Computed values

Compound, Space group, Case, Theory, Remark, Result
InGaZnO4 (IGZO), P2/m, "Li_Zn-Sn_In associate, with its cations ordered, on the In site with 6 O neighbours at a mean 2.19 Å, net spin 1 μB at charge +1 and 0 μB at charge 0, in a metastable form at charge +1", HISS + one-dimensional multiphonon theory with HSE06 coupling, "the pair isn't bound at some charges; other routes probably dominate; such values missed their lab check badly, and real capture can be far faster", "direct non-radiative multiphonon capture cross-section for electrons at 300 K, defect initially in charge state +1 1.3e-23 cm²"
quartz (silicon dioxide), P3221, "F_O-Hf_Si associate, net spin 1 μB at charge 0 and 0 μB at charge -1, in a metastable form at charge -1", HISS + one-dimensional multiphonon theory with HSE06 coupling, "it has rearranged away from the named sites; one charge is never the lowest (negative U); one vibration describes it poorly; such values missed their lab check badly, and real capture can be far faster", "direct non-radiative multiphonon capture cross-section for electrons at 300 K, defect initially in charge state 0 4.1e-17 cm²"
GaN (gallium(III) nitride), -, "Cd_Ga-Cd_Ga associate, net spin 1 μB at charge -1 and 0 μB at charge -2", r²SCAN + one-dimensional multiphonon theory with HSE06 coupling, "the pair isn't bound at some charges; other routes probably dominate; such values missed their lab check badly, and real capture can be far faster", "direct multiphonon hole capture cross-section at 300 K, charge state -2 5.4e-17 cm²"
monoclinic ZrO2, P21/c, "Ir on Zr's site, net spin 1 μB at charge 0 and 0 μB at charge -1", HSE06 + one-dimensional multiphonon theory, "other routes probably dominate; such values missed their lab check badly, and real capture can be far faster", "direct non-radiative multiphonon capture cross-section for electrons at 300 K, defect initially in charge state 0 3.7e-24 cm²; direct non-radiative multiphonon capture cross-section for electrons at 450 K, defect initially in charge state 0 3.2e-23 cm²; Cn (300 K, direct multiphonon capture, defect charge q = 0 before capture) 2.5e-17 cm³/s; local Arrhenius activation energy of the electron-capture cross-section σn at about 300 K, trap charge 0 before capture 0.11 eV"
cubic boron arsenide, -, "Sc_B, net spin 1 μB at charge +1 and 0 μB at charge 0", HSE06 + one-dimensional multiphonon theory, "it has rearranged away from the named sites; from an extrapolated curve; such values missed their lab check badly, and real capture can be far faster", "direct multiphonon hole capture cross-section at 300 K, charge state 0 4.3e-15 cm²; direct multiphonon hole capture cross-section at 150 K, charge state 0 8.7e-16 cm²; direct multiphonon hole capture cross-section at 450 K, charge state 0 6.3e-15 cm²; nonradiative hole capture coefficient at 300 K, direct multiphonon emission, for a centre initially in charge state 0 7.3e-08 cm³/s; thermal activation energy of σp near 300 K, hole capture by the defect in charge state 0 0.04 eV"
α-aluminium oxide, -, "Si_Al, net spin 1 μB at charge 0 and 0 μB at charge -1, in a metastable form at charge -1", DD-r²SCAN + one-dimensional multiphonon theory with HSE06 coupling, "one charge is never the lowest (negative U); near or past the s-wave limit, so it only shows fast capture; such values missed their lab check badly, and real capture can be far faster", "direct non-radiative multiphonon capture cross-section for electrons at 300 K, defect initially in charge state 0 1.6e-13 cm²"
4H-silicon carbide, -, "C_i-O_i associate, net spin 1 μB at charge -1 and 0 μB at charge -2", r²SCAN + one-dimensional multiphonon theory with HSE06 coupling, "such values missed their lab check badly, and real capture can be far faster", "direct non-radiative multiphonon capture cross-section for electrons at 300 K, defect initially in charge state -1 7.5e-21 cm²"
rutile (titania), -, "Mo_Ti, net spin 0 μB at charge +2 and 1 μB at charge +1", r²SCAN + one-dimensional multiphonon theory with HSE06 coupling, "depends on the cell's size; the host also self-traps holes; other routes probably dominate; depends on where the coupling is taken; such values missed their lab check badly, and real capture can be far faster", "direct multiphonon hole capture cross-section at 300 K, charge state +1 1.7e-19 cm²"
wurtzite ZnO, P63mc, "Te on O's site, net spin 0 μB at charge +4 and 1 μB at charge +3, in a metastable form at charge +3", HISS + one-dimensional multiphonon theory with HSE06 coupling, "the same atoms are lower as another defect; a lower electronic state was found; one charge is never the lowest (negative U); an unsure charge correction; one vibration describes it poorly; other routes probably dominate; such values missed their lab check badly, and real capture can be far faster", "direct non-radiative multiphonon capture cross-section for electrons at 300 K, defect initially in charge state +4 8e-21 cm²"
ordered Hf0.5Zr0.5O2, Pc, "C_O-H_i associate, on the O site with 2 Hf + 2 Zr neighbours at a mean 2.19 Å, net spin 1 μB at charge -2 and 0 μB at charge -3, in a metastable form at charge -2", r²SCAN + one-dimensional multiphonon theory with HSE06 coupling, "one charge is never the lowest (negative U); such values missed their lab check badly, and real capture can be far faster", "direct non-radiative multiphonon capture cross-section for electrons at 300 K, defect initially in charge state -2 3.3e-23 cm²"
m-hafnium dioxide, -, "W_Hf-H_i associate, net spin 1 μB at charge 0 and 2 μB at charge -1", r²SCAN + one-dimensional multiphonon theory with HSE06 coupling, "from an extrapolated curve; other routes probably dominate; such values missed their lab check badly, and real capture can be far faster", "direct non-radiative multiphonon capture cross-section for electrons at 300 K, defect initially in charge state 0 3.7e-18 cm²"
tetragonal strontium titanium oxide, -, "Ir_Ti, net spin 1 μB at charge 0 and 0 μB at charge -1", HSE06 + one-dimensional multiphonon theory, "the carrier changes its orbital on the way; depends on the cell's size; may include a distortion of the host itself; such values missed their lab check badly, and real capture can be far faster", "direct non-radiative multiphonon capture cross-section for electrons at 300 K, defect initially in charge state 0 8e-17 cm²; direct non-radiative multiphonon capture cross-section for electrons at 150 K, defect initially in charge state 0 6.7e-17 cm²; direct non-radiative multiphonon capture cross-section for electrons at 450 K, defect initially in charge state 0 1.2e-16 cm²; Cn (300 K, direct multiphonon capture, defect charge q = 0 before capture) 9.2e-10 cm³/s; local Arrhenius activation energy of the electron-capture cross-section σn at about 300 K, trap charge 0 before capture 0.02 eV"
alpha-quartz germanium oxide, P3121, "B_Ge, net spin 2 μB at charge +1 and 1 μB at charge 0, in a metastable form at charge +1", HSE06 + one-dimensional multiphonon theory, "the same atoms are lower as another defect; from an extrapolated curve; such values missed their lab check badly, and real capture can be far faster", "direct multiphonon hole capture cross-section at 300 K, charge state 0 1.1e-16 cm²; direct multiphonon hole capture cross-section at 150 K, charge state 0 2.3e-17 cm²; direct multiphonon hole capture cross-section at 450 K, charge state 0 2.8e-16 cm²; nonradiative hole capture coefficient at 300 K, direct multiphonon emission, for a centre initially in charge state 0 4.1e-10 cm³/s; thermal activation energy of σp near 300 K, hole capture by the defect in charge state 0 0.06 eV"
bixbyite In2O3, Ia-3, "Os on In's site, on the In site with 6 O neighbours at a mean 2.19 Å, net spin 2 μB at charge +3 and 3 μB at charge +2, in a metastable form at charge +2", r²SCAN + one-dimensional multiphonon theory with HSE06 coupling, "from an extrapolated curve; other routes probably dominate; such values missed their lab check badly, and real capture can be far faster", "direct non-radiative multiphonon capture cross-section for electrons at 300 K, defect initially in charge state +3 3.8e-18 cm²"
Si (silicon), -, "B_Si-S_Si associate, net spin 0 μB at charge +1 and 1 μB at charge 0", r²SCAN + one-dimensional multiphonon theory with HSE06 coupling, "from an extrapolated curve; other routes probably dominate; such values missed their lab check badly, and real capture can be far faster", "direct multiphonon hole capture cross-section at 300 K, charge state 0 1.2e-23 cm²"
GaP (gallium(III) phosphide), -, "Ga_P, net spin 3 μB at charge +1 and 2 μB at charge 0", HISS + one-dimensional multiphonon theory with HSE06 coupling, "the spin is unsure; such values missed their lab check badly, and real capture can be far faster", "direct multiphonon hole capture cross-section at 300 K, charge state 0 2.2e-15 cm²"
cubic yttrium(III) oxide, -, "O_i, net spin 1 μB at charge -1 and 0 μB at charge -2", DD-r²SCAN + one-dimensional multiphonon theory with HSE06 coupling, "one charge is never the lowest (negative U); the host also self-traps holes; from an extrapolated curve; depends on where the coupling is taken; such values missed their lab check badly, and real capture can be far faster", "direct multiphonon hole capture cross-section at 300 K, charge state -2 2.9e-15 cm²"
fluorite calcium fluoride, -, "La_Ca, net spin 1 μB at charge 0 and 0 μB at charge -1, in a metastable form at charge 0", r²SCAN + one-dimensional multiphonon theory with HSE06 coupling, "such values missed their lab check badly, and real capture can be far faster", "direct non-radiative multiphonon capture cross-section for electrons at 300 K, defect initially in charge state 0 1.7e-14 cm²"
beta-Ga2O3, C2/m, "Au on Ga's site, on the Ga site with 6 O neighbours at a mean 2.00 Å, net spin 1 μB at charge -1 and 0 μB at charge -2", HISS + one-dimensional multiphonon theory with HSE06 coupling, "it has rearranged away from the named sites; one vibration describes it poorly; such values missed their lab check badly, and real capture can be far faster", "direct non-radiative multiphonon capture cross-section for electrons at 300 K, defect initially in charge state -1 1.1e-21 cm²"
zinc-blende GaAs, F-43m, "Ga on As's site next to interstitial H, net spin 1 μB at charge 0 and 0 μB at charge -1", r²SCAN + one-dimensional multiphonon theory with HSE06 coupling, "from an extrapolated curve; other routes probably dominate; such values missed their lab check badly, and real capture can be far faster", "direct multiphonon hole capture cross-section at 300 K, charge state -1 5.8e-14 cm²"
rhombohedral lanthanum aluminum oxide, -, "Cu_Al, net spin 0 μB at charge +2 and 1 μB at charge +1", r²SCAN + one-dimensional multiphonon theory with HSE06 coupling, "the spin is unsure; one charge would lose its carrier to a band; the carrier changes its orbital on the way; such values missed their lab check badly, and real capture can be far faster", "direct multiphonon hole capture cross-section at 300 K, charge state +1 6.4e-20 cm²"
AlN (aluminum nitride), -, "Ca_Al-V_Al associate, net spin 2 μB at charge +2 and 1 μB at charge +1", HSE06 + one-dimensional multiphonon theory, "the same atoms are lower as another defect; such values missed their lab check badly, and real capture can be far faster", "direct multiphonon hole capture cross-section at 300 K, charge state +1 4.1e-18 cm²; direct multiphonon hole capture cross-section at 150 K, charge state +1 5.6e-19 cm²; direct multiphonon hole capture cross-section at 450 K, charge state +1 9.2e-18 cm²; nonradiative hole capture coefficient at 300 K, direct multiphonon emission, for a centre initially in charge state +1 3.8e-11 cm³/s; thermal activation energy of σp near 300 K, hole capture by the defect in charge state +1 0.06 eV"
C (carbon), Fd-3m, "S_C-V_C associate, net spin 1 μB at charge -1 and 0 μB at charge -2", HISS + one-dimensional multiphonon theory with HSE06 coupling, "other routes probably dominate; such values missed their lab check badly, and real capture can be far faster", "direct non-radiative multiphonon capture cross-section for electrons at 300 K, defect initially in charge state -1 8.6e-23 cm²"
CuAu-I ordered In0.5Ga0.5As, P-4m2, "Ag_Ga, net spin 0 μB at charge 0 and 1 μB at charge -1", HISS + one-dimensional multiphonon theory with HSE06 coupling, "the spin is unsure; other routes probably dominate; depends on where the coupling is taken; such values missed their lab check badly, and real capture can be far faster", "direct multiphonon hole capture cross-section at 300 K, charge state -1 8.7e-17 cm²"